formula, space group, system, theory, remark, result
GeSb2S4, R-3m, +1% biaxial strain in the (0001) plane, r²SCAN, -, average DOS within approximately ±0.2 eV of the Fermi level 0.369 states/eV per atom
orthorhombic PtNi3Al4, No. 65, +1.5% shear deformation between [001] and [010], MACE-MPA-0 (machine-learned potential), -, strain energy Es 0.910 meV/atom; shear component of the stress tensor 1.529 GPa
rhombohedral Hf2Ta3C5, No. 166, +0.5% uniaxial deformation along [1-100], PBEsol, -, atomic volume 11.5 Å3/atom
trigonal SnGe2, No. 156, -, PBEsol, -, atomic volume 26.7 Å3/atom
tetragonal GdNbO4, No. 141, -, PBEsol, -, max. atomic spin moment ms 6.787 Bohr magnetons
monoclinic NbMoTe4, No. 8, -, rVV10, -, ΔEf -0.27 eV per atom
cubic ZnHfF6, No. 225, -, SevenNet-l3i5 (machine-learned potential), without LO-TO splitting, highest-frequency Γ mode without LO–TO splitting 655 cm^-1
ScPb2BiO6, Fm-3m, on the lattice of ScPb2TaO6, PBE, doubtful, directional harmonic mean hole mass ⟨1/mh*⟩⁻¹ 1.538 m0
monoclinic Ba5Co2BiO10, No. 8, -, PBE+U, -, max. atomic spin moment ms 2.890 Bohr magnetons
orthorhombic SrBiCuS3, No. 63, -, MACE-MPA-0 (machine-learned potential), without LO-TO splitting, highest-frequency Γ mode without LO–TO splitting 280 cm^-1
2H-WSSe, -, +3% shear deformation between [1-100] and [11-20], GFN1-xTB (tight binding), -, lowest Γ-point phonon frequency excluding acoustic modes (imaginary reported as negative) 22.77 cm^-1
Mo2GaC MAX phase, P63/mmc, -, PBEsol, -, atomic volume 13.0 Å3/atom
monoclinic ScInSiGeO7, No. 5, "C2 ordering, 100% unlike pairs", SevenNet-l3i5 (machine-learned potential), -, ΔEf -2.39 eV per atom
orthorhombic NbTi3O8, No. 21, -, MACE-MPA-0 (machine-learned potential), -, lowest Γ-point phonon frequency excluding acoustic modes (imaginary reported as negative) 67.11 cm^-1
monoclinic ordered In0.25Ga0.25Al0.5Sb, No. 6, -0.5% uniaxial deformation along [001], PBEsol, -, unit cell dimension a 7.633 Å; lattice constant b 4.424 Å; c 7.609 Å; ρ 4.966 g cm⁻³; average nearest-neighbor distance 2.675 Å; distance from aluminum to the closest atom in its first coordination shell 2.656 Å
WMo3S4Se4, P3m1, -2% biaxial strain in the (0001) plane, PBE+D3(BJ), -, atomic volume 17.9 Å3/atom